Calculated properties

Q: What does ωB97M-V//r2SCAN+rVV10 give for the reaction Si-H* + SiH4 → Si-SiH3* + H2 on dimerized Si(100)-(2×1) surface saturated with one H atom per dimer atom (A = 1.18 nm² per cell) (remark: not checked against measurements)?
A: The energy of the adsorbed products relative to the separated reactants is -0.14 eV, the ΔE_r for non-interacting reactants going to non-interacting products is -0.09 eV and the reaction energy for desorption of the gaseous product is 0.05 eV.

Q: What does CCSD(T)//ωB97X-D3(BJ) give for the gas-phase dissociative electron attachment e⁻ + OCH2CF3 → CF3CHO⁻ + H (parent molecule: 2,2,2-trifluoroethoxyl radical) (remark: not checked against measurements)?
A: The thermochemical onset at 0 K is 0.59 eV.

Task: estimate the DD-RSH-CAM result for silicon at an interstitial site (Si(i)) in aluminium antimonide (remark: a lower state may be missing; spin-orbit coupling matters here, and is left out; this method missed its lab check).
Answer: transition level ε(0/2-) measured from the VBM 1.45 eV and transition level ε(0/2-) measured down from the CBM 0.34 eV

Q: What does harmonic transition-state theory on RPBE//rev-vdW-DF2 give for the elementary step HCO* → CO* + H* at the Al/Ir-terminated (110) surface of IrAl?
A: The log10 k_f(200 °C) in s⁻¹ is 6.9, the log10 k_f(300 °C) in s⁻¹ is 8.0, the log10 k_f(400 °C) in s⁻¹ is 8.9 and the base-10 logarithm of the per-site reverse rate constant in s⁻¹ at 300 °C and unit coverages is -5.4.

Q: What does optB88-vdW//rev-vdW-DF2 give for Al(CH2CHCH2)(C2H5)2 adsorbed on Al/Co-terminated CoAl(110) (remark: the same calculation in rev-vdW-DF2 missed its lab check; a bond is so stretched that an adsorbate may be little more than its pieces)?
A: The ΔE_ads (negative for stable adsorption) is -2.75 eV and the formation energy relative to Al(s), CH4(g) and H2(g) is 3.18 eV.

Q: What does HSE06 on r2SCAN geometries give for a Ga atom (bonded to 4 O; 3.29 Å from the defect) at an O vacancy holding one H (charge -1; as H on metal; the missing O was bonded to 1 Ga and 3 Zn; nearest metals Ga at 1.5 Å, Zn at 1.7 Å, Zn at 1.8 Å, Zn at 2.0 Å and Ga at 3.3 Å) in a-Ga-Zn-O (cation ratio Ga:Zn = 1:1) (remark: such values missed their lab check; a learned potential made the glass; metals trap two of the electrons, and in HSE06 such forms are almost never as stable as charge +1)?
A: The ⁷¹Ga C_Q is -26.1 MHz.

Task: estimate the r²SCAN result for slip by 1/2[110] on the (001) plane in PtCu3 [No. 221] (glide plane in the 1.84 Å interlayer gap).
Answer: modulus of the Burgers vector for this slip 2.605 Å

Q: What does rev-vdW-DF2 give for Ru(CO) adsorbed on Ru(0001) precovered with 7.9 CO per nm² (1.02 nm² cell) (remark: an adsorbed state may be short-lived)?
A: The shortest adsorbate-surface Ru-Ru bond length is 2.35 Å, the shortest C–Ru bond length between adsorbate and surface is 2.01 Å, the adsorbate Ru–C bond length is 2.02 Å and the adsorbate C–O bond length is 1.18 Å.

Q: What does rev-vdW-DF2 give for the reaction H2O* + I* → HI* + OH* on Co(0001) (remark: not checked against measurements)?
A: The energy of reaction with all species adsorbed separately is 1.40 eV.

Task: estimate the rev-vdW-DF2//r2SCAN+rVV10 result for bis(ethylbenzene)molybdenum adsorbed on a full inhibitor layer of trimethoxy(propyl)silane (bound by Si(nPr)(OMe)3 + H* → SiC5H13O2* + CH4O; 2.8 per nm²) on amorphous SiO2 with 4.1×10¹⁴ OH/cm² (A = 1.45 nm² per cell) (remark: not checked against measurements; one patch of a glass that a learned potential made; the slab has a lower form).
Answer: non-dissociative adsorption energy (negative if bound) -0.63 eV

Q: What does ωB97M-V//ωB97X-D3(BJ) give for the gas-phase dissociation Mo(iPrCp)2H → Mo(iPrCp)2 + H (remark: not checked against measurements)?
A: The dissociation energy at 0 K is 2.62 eV.

Task: estimate the r2SCAN-D4//ωB97X-D3(BJ) result for the gas-phase dissociation InH2Ph → InH2 + Ph (remark: not checked against measurements).
Answer: dissociation energy at 0 K 2.89 eV

Q: What does RPBE//rev-vdW-DF2 give for the reaction 17/3 NiAl(s) + NiCp(NO)(g) → 4/3 Ni5Al3(s) + 1/3 Al2O3(s) + AlN(s) + 15/4 C(s) + 5/4 CH4(g) (remark: this method missed its lab check, putting depositions too far uphill)?
A: The ΔE_elec of reaction is -7.26 eV, the Gibbs free energy change at 200 °C for gaseous reactants and products each at 1 bar is -6.89 eV, the Gibbs free energy change at 300 °C for gaseous reactants and products each at 1 bar is -6.81 eV and the Gibbs free energy change at 400 °C for gaseous reactants and products each at 1 bar is -6.72 eV.

Task: estimate the r2SCAN-D4//ωB97X-D3(BJ) result for the gas-phase dissociative electron attachment e⁻ + NbMe → Nb + CH3⁻ (remark: not checked against measurements).
Answer: thermochemical onset at 0 K 2.50 eV

Task: estimate the B2GP-PLYP-D3(BJ)//ωB97X-D3(BJ) result for the gas-phase bond fission of GeHI3 yielding GeI3 + H (remark: not checked against measurements).
Answer: dissociation energy at 0 K 2.87 eV

Task: estimate the harmonic transition-state theory on RPBE//rev-vdW-DF2 result for the reaction AlH3Br* → AlH2Br* + H* on Al-terminated Al3Ti(110).
Answer: log10 k_f(200 °C) in s⁻¹ 12.1, log10 k_f(300 °C) in s⁻¹ 12.3, log10 k_f(400 °C) in s⁻¹ 12.5 and base-10 logarithm of the per-site reverse rate constant in s⁻¹ at 300 °C and unit coverages 11.5

Task: estimate the PBEsol ΔSCF on HSE06 geometries result for the mean line of the regular N atoms inside the Al0.25Ga0.75N in a stack of Si3N4/Al0.25Ga0.75N system (polar Al0.25Ga0.75N orientations) (remark: one small model of the interface).
Answer: N 1s core-level energy below the Al0.25Ga0.75N valence band maximum, with one-point calibration to experiment 395.91 eV

Q: What does scalar-relativistic ωB97M-V give for a neutral B atom interacting with a neutral Xe atom in vacuum (lowest electronic state found, relative to the separated-atom limit) (remark: not checked against measurements)?
A: The energy relative to the separated atoms at R = 1 Å is 68.05 eV, the energy relative to the separated atoms at R = 1.1 Å is 46.73 eV, the energy relative to the separated atoms at R = 1.2 Å is 31.68 eV, the energy relative to the separated atoms at R = 1.3 Å is 21.43 eV, the energy relative to the separated atoms at R = 1.4 Å is 14.53 eV and the energy relative to the separated atoms at R = 1.5 Å is 9.933 eV.

Q: What does RPBE//rev-vdW-DF2 give for the reaction H2O* → OH* + H* on Si-terminated CoSi2(111) precovered with 10.8 O per nm² (1.12 nm² cell) (remark: the layer has a lower arrangement that the search missed; the barrier may be too high, as the path starts above the reactants' lowest state; the surface itself rearranges; counts from the reactant's rearranged layer; the top may be too high, as its layer is in a higher form than the reactant's; may include a further rebuilding of the surface)?
A: The transition-state energy relative to the gas-phase reactant is 1.35 eV and the transition-state energy relative to that on the clean surface, both referenced to the gas phase is 0.90 eV.

Q: What does LAK give for IrLaGe [No. 109] (after r2SCAN structural relaxation)?
A: The product of bulk resistivity and electron mean free path for current along a, with constant mean free path is 31.9 ×10⁻¹⁶ Ω m², the ρλ along the c axis at constant λ is 45.2 ×10⁻¹⁶ Ω m² and the product of bulk resistivity and electron mean free path ρ_0λ (constant λ, conductivity averaged over directions) is 35.3 ×10⁻¹⁶ Ω m².

Task: estimate the PBEsol ΔSCF on r2SCAN+rVV10 geometries result for a surface Mo atom (bonded to 10 Mo, and to C and O of the adsorbate; 0.1 Å above the adsorbate-free surface's top heavy atom) beside reacted CO2 (split into O (on Mo) and CO (on Mo)) on bare (110)-oriented molybdenum surface (surface coverage 0.89 nm⁻²) (remark: other products may be lower).
Answer: Mo 3d5/2 binding energy (referenced to the Fermi level, calibrated to one measured line) 227.76 eV and Mo 3d5/2 BE shift from the substrate signal -0.13 eV

Task: estimate the r²SCAN result for an O atom (bonded to 2 In and 1 Ga; 3.96 Å from the defect) at an O vacancy holding one H (charge -1; as H on metal; the missing O was bonded to 2 Ga and 1 Zn; nearest metals Ga at 1.9 Å, Zn at 2.1 Å, Ga at 2.7 Å, Ga at 3.1 Å and Zn at 3.4 Å) in amorphous InGaZnO4 (a-InGaZnO4) (remark: not checked against measurements; a learned potential made the glass; it may ionize in a larger cell; metals trap two of the electrons, and in HSE06 such forms are almost never as stable as charge +1; without the cell's charged background, about 0.2 eV higher per unit of positive charge; with the core hole its sign may differ).
Answer: O 1s BE shift (initial state only) vs. mean O BE of the defect-free film -0.44 eV and initial-state O 1s core-level shift (CLS) from the same atom's binding energy in the pristine structure 0.03 eV

Task: estimate the RPBE on r2SCAN geometries result for Cu migration by the vacancy mechanism in TaC [Fm-3m] (on Ta's site, paired with a vacancy of Ta) (remark: not checked against measurements; activation energies built on it missed their lab check).
Answer: barrier to long-range 3D migration 3.95 eV and E_saddle,max (solute hops) − E_min (solute–vacancy pair) 0.21 eV

Q: What does HSE06 give for interstitial Ru in 4H-SiC [P63mc] (in its lowest form at each charge) (remark: not checked against measurements)?
A: The CTL (+1/-1) referenced to the valence band edge, cell volume changed hydrostatically by -1.5% is 2.272 eV, the CTL (+1/-1) referenced to the valence band edge, cell volume changed hydrostatically by +1.5% is 2.160 eV, the ε(+1/-1) − E_VBM at -2% biaxial (001) strain is 2.213 eV, the ε(+1/-1) − E_VBM at +2% biaxial (001) strain is 2.018 eV, the ε(+1/-1) − E_VBM for the lowest-energy orientation under [100] uniaxial stress at -1% strain is 2.162 eV and the ε(+1/-1) − E_VBM for the lowest-energy orientation under [100] uniaxial stress at +1% strain is 2.153 eV.